DFT results

Al$_{0.75}$Sc$_{0.25}$N:Mg,O (layered hexagonal, planarity enforced, Mg = 2.08% of cations, O = 2.08% of anions), cell and ions relaxed to zero stress, single Al$_{35}$Sc$_{12}$MgN$_{47}$O SQS cell
functional: PBEsol
remark: not checked against measurements
energy difference from the wurtzite phase, E − E$_{wurtzite}$: 75.4 meV per formula unit

GaAs (F-43m), slip by 1/2[1-10] on (111), in the shuffle set, with 10×10²⁰ free holes per cm³
functional: r²SCAN
modulus of the Burgers vector for this slip: 4.008 Å

W (Im-3m), free-standing 0.44 nm diameter [100] nanowire, 3 atoms per repeat
functional: r²SCAN
remark: magnetic here, unlike the bulk, perhaps spuriously
mean change in bond length after relaxation, relative to the as-cut structure: -8.0 %
maximum wire width measured from nucleus to nucleus: 2.4 Å

a-In-Ga-O (cation ratio In:Ga = 2:1), O atom (bonded to 3 In; 3.08 Å from the defect) at an O vacancy holding one H (charge +1; as H on metal; the missing O was bonded to 1 In and 2 Ga; nearest metals Ga at 2.1 Å, Ga at 2.5 Å, In at 3.1 Å, Ga at 3.2 Å and Ga at 3.6 Å)
functional: r²SCAN
remark: such values missed their lab check; a learned potential made the glass
NQCC C_Q for ¹⁷O: -2.29 MHz
EFG asymmetry parameter η: 0.82

Rh(CH2CHCH2)(CO)2 adsorbed on Rh(111)
functional: detailed balance with unit sticking on RPBE//rev-vdW-DF2
remark: the same calculation in rev-vdW-DF2 missed its lab check on binding energies
log10(k$_{des}$/s⁻¹) at 200 °C: 1.7
log10(k$_{des}$/s⁻¹) at 300 °C: 4.6
log10(k$_{des}$/s⁻¹) at 400 °C: 6.6

4H-CSi, Cl replacing C neighboring a H interstitial ($\mathrm{Cl_{C}}$–$\mathrm{H_{i}}$), 4H structure, net charge 0, Cs-symmetric geometry
functional: PBEsol at r²SCAN's lattice
H–Si bond length at the defect: 1.510 Å

reactant complex of the gas-phase abstraction Ru(EtCp)(dmpd) + OH → Ru(CH3C(CH2)CHC(CH2)CH2)(EtCp) + H2O, doublet; dmpd: 2,4-dimethylpentadienyl
functional: PBE0-D3(BJ)//ωB97X-D3(BJ)
remark: not checked against measurements
enthalpy at 298 K with respect to the infinitely separated reactants: -100.9 kJ/mol

one W atom on free-standing monolayer 1T-PtSe2 with one Pt vacancy, where it lands from below
functional: r²SCAN+rVV10
remark: the atom pulls one of the sheet's from its place
net atomic charge of W from Bader analysis: 1.31 e
Hirshfeld spin population of W, N↑ − N↓: 0.99 μ_B
net magnetic moment (spin): 2 μ_B
distance of closest approach between W and Se atoms: 2.47 Å
distance of closest approach between W and Pt atoms: 2.97 Å

bare m-HfO$_2$(001) surface, O atom (in ClMoO2; bonded to Mo) of reacted MoO2Cl2 (split into ClMoO2 (on Hf and O) and Cl (on Hf)), coverage = 0.95/nm2
functional: r²SCAN+rVV10
remark: the surface is metastable, as it has a lower form; other products may be lower
O-Mo bond distance: 1.67 Å
z − z(top heavy atom of the adsorbate-free surface): 2.8 Å

the reaction Ru(C6H6)(chd)(g) + 5 CH3CH(CH3)OH(g) → Ru(s) + 5 CH3C(CH3)O(g) + 6 C2H4(g), chd: 1,3-cyclohexadiene
functional: ωB97M-V with measured sublimation enthalpies
remark: this method missed its lab check
ΔH$_{rxn}$(298 K): 3.09 eV

gas-phase dissociation Ti(NEtMe)4 → Ti(NEtMe)3 + NEtMe
functional: B2GP-PLYP-D3(BJ)//ωB97X-D3(BJ)
remark: not checked against measurements
energy required to break the bond at T = 0 K: 3.64 eV

single copper adatom on the hydrogen-terminated (110) surface of silicon (one hydrogen atom per top-layer atom), without surface reaction
functional: rev-vdW-DF2
remark: the same calculation in r2SCAN+rVV10 missed its lab check
energy gain on adsorption of an isolated atom, E(slab) + E(free atom) − E(adatom/slab): 1.34 eV

gaseous Nb(NtBu)H, name: (tert-butylimido)hydridoniobium
functional: ωB97M-V//ωB97X-D3(BJ)
remark: the singlet is spin-contaminated, so the true gap is probably about twice this
singlet–triplet electronic energy gap (E$_S$ − E$_T$): 0.27 eV

Pt, Cu–vacancy pair moving on the Pt sublattice, path: the lowest for long-range travel
functional: PBEsol
migration energy ΔE$_m$: 1.35 eV

rhombohedral BaTiO3 (R3m), Al on Ti's site
functional: r²SCAN
number of unpaired electrons in the +1 charge state: 0.0
number of unpaired electrons in the 0 charge state: 1
number of unpaired electrons in the -1 charge state: 0.0

amorphous oxide with a metal composition of In:Ga:Zn = 5:1:6, Zn atom (bonded to 4 O; 3.28 Å from the defect) at an O vacancy holding two H (charge 0; as two H on metals; the missing O was bonded to 1 In, 1 Ga and 1 Zn; nearest metals Zn at 1.9 Å, Ga at 1.9 Å, In at 2.3 Å, Zn at 3.4 Å and Zn at 3.5 Å)
functional: r²SCAN
remark: such values missed their lab check; a learned potential made the glass
⁶⁷Zn quadrupolar coupling constant C_Q: 40.7 MHz
EFG asymmetry parameter η: 0.57